r2SCAN+rVV10 gives FrAuO₂ [Cmcm] a m_h* (∥ c) of 0.94 m0, a m_h* along a of 4.7 m0 and a hole effective mass along b of 27 m0.